Calculated properties

monoclinic Al₅NPAs₃ (Cm, No. 8) by HSE06 -> calculated band-gap energy 1.27 eV
InAl4P4Sb (R3m), +1.5% uniaxial strain along [11-20] by M08-HX -> calculated band-gap energy 2.76 eV